DFT-PBE predicts that a Sn(Ga) center in CaGaGeH [P3m1] (1 in 9) (remark: doubtful) has a substitution energy E_sub of 1.34 eV. hybrid DFT (HSE06) predicts that a sheet of W3S5Se [Cm] (2 layers) has a calculated E_g^dir of 2.316 eV. DFT-PBE gives a Ga(i)^0 center in BBi2Ga [P3m1] (36-atom cell) a near-Fermi-level density of states (DOS, window half-width ≈ 0.4 eV) of 0.277 states/eV per atom. PET-OMAD-S (machine-learned potential) gives AlGe3Ru4 [Im-3m] a B_0 of 215 GPa. DFT-PBEsol predicts that the (10-10) face of ordered Hf0.5Zr0.5C [R-3m] (5.7 Å film) has a mean NN distance of 2.135 Å, a film thickness (nucleus to nucleus) of 4.385 Å and a shortest nearest-neighbor distance of 2.123 Å. DFT-PBEsol predicts that the (11-20) face of Pb3SSeTe [P3m1] (4.3 Å film) has a surface energy σ of 0.26 J/m2. DFT (r2SCAN) gives the (100) surface of Rb2SiBrI5 [I4mm] (11.8 Å film) a surface energy σ of 0.10 J/m2. hybrid DFT (HSE06) predicts that Al4SbP3 [P-43m] has a calculated E_gap of 1.22 eV. DFT (LDA) predicts that the (001) surface of Ni3Sn4 [C2/m] (10.2 Å film) has a near-Fermi-level density of states (DOS, window half-width ≈ 0.2 eV) of 0.635 states/eV per atom. MACE-MPA-0 (machine-learned potential) predicts that IrRh2Al3 [P-3m1] has an aggregate shear-wave velocity V_S of 3.283 km s⁻¹ and a Debye temperature from elastic constants of 457.4 K. DFT-PBEsol gives NiAs-type MnTe (remark: not the ground state) a net magnetization of 2.05 μB per atom. DFT (r2SCAN) predicts that ordered Mo0.5W0.5O3 [P4mm] (remark: doubtful: the cell and its end members may not have kept one structure) has a mixing energy relative to WO3 and MoO3 in the P4/nmm structure of 2.628 meV per atom. DFT-PBEsol predicts that AlInLuO6Sc [R3] has a VRH shear modulus G of 75.86 GPa, a Young's modulus (Voigt–Reuss–Hill average) of 199.0 GPa, an elastic tensor component C11 of 316.6 GPa, an elastic tensor component C12 of 163.3 GPa, an elastic tensor component C13 of 111.3 GPa and an elastic tensor component C33 of 222.4 GPa. DFT-PBEsol predicts that an As(Si) center in B2 RuSi (1 in 16) has a substitution energy E_sub of 1.67 eV. DFT (LDA) predicts that As4Fe2KMn2Na [Cmm2] (remark: doubtful: it includes the strain energy of another functional's geometry) has a formation energy from the elements of -0.28 eV/atom. r²SCAN+D3(BJ) predicts that a neutral Be vacancy in α-BeCl2 [Ibam] (30-atom cell, Be-rich) has a formation energy E_f of 6.54 eV. MACE-MPA-0 (machine-learned potential) predicts that AlGe2Si13 [P1] (close pair) has a pairwise interaction energy ΔE_int (positive = repulsive) of 0.021 eV. DFT-PBEsol predicts that the (001) face of CoNiSi4 [C2/m] (6.4 Å film) has a work function φ of 4.99 eV. DFT-PBEsol gives a film, in (010) orientation, of AuPdSn8 (about 12 Å thick (on the ordered crystal's own axes), with In for the outermost Sn) a work function φ of 4.06 eV. DFT (LDA) gives Sb2SiZn [P3m1] a near-Fermi-level density of states (DOS, window half-width ≈ 0.2 eV) of 0.284 states/eV per atom. rSCAN predicts that Pt2Si3 [P63/mmc] (remark: doubtful: it includes the strain energy of another functional's geometry) has a formation energy from the elements of -0.47 eV/atom. DFT-PBEsol predicts that the (111) face of γ′-Co3Nb (4.1 Å film) has a mean NN distance of 2.422 Å, a film thickness (nucleus to nucleus) of 2.012 Å and a shortest nearest-neighbor distance of 2.419 Å. PET-OMat-S (machine-learned potential) gives a neutral In-on-Na antisite in Na3AgIn2 [Fd-3m] (24-atom cell, from the pure elements) a formation energy E_f of 0.15 eV. DFT-PBE predicts that the (010) face of ordered Zr0.5Ti0.5Si [P2_1/m] (5.5 Å film) has a near-Fermi-level density of states (DOS, window half-width ≈ 0.2 eV) of 0.540 states/eV per atom. DFT-PBE predicts that the (110) face of GeMoSi [I4mm] (9.3 Å film) has a surface energy σ of 1.89 J/m2. PET-OMat-S (machine-learned potential) predicts that the (001) face of rocksalt PbTe [Fm-3m] (9.6 Å film) has a surface energy σ of 0.17 J/m2. PW91 predicts that C3PbSi3Sn [P3m1] (remark: doubtful: the k-mesh, or the interpolation on it, may be too coarse) has a near-Fermi-level density of states (DOS, window half-width ≈ 0.2 eV) of 0.206 states/eV per atom. DFT-PBE gives the (010) face of Sr2PbO4-type Cd2O4Sn (5.0 Å film) a calculated E_g^dir of 0.908 eV. RPBE gives the (100) face of Ge2NiZr [Pmn2_1] (5.9 Å film) a work function φ of 4.00 eV. PET-OMAD-S (machine-learned potential) predicts that SrAg2Au3 [Cmmm] has a VRH shear modulus G of 31.69 GPa, a Young's modulus (Voigt–Reuss–Hill average) of 85.32 GPa, a highest Γ-point phonon frequency of the simulation cell of 198.8 cm-1, a mixing energy relative to SrAg5 and SrAu5 in the P6/mmm structure of -35.08 meV per atom, a ν_H of 0.346 and a speed of sound (longitudinal, polycrystalline) of 3.352 km s⁻¹. DFT (r2SCAN) gives Ge3Si2Sn [P3m1] a near-Fermi-level density of states (DOS, window half-width ≈ 0.4 eV) of 0.056 states/eV per atom. LAK predicts that Pb4HfTiSn2O12 [I4mm] (remark: doubtful) has an electron band mass of 1.11 m₀.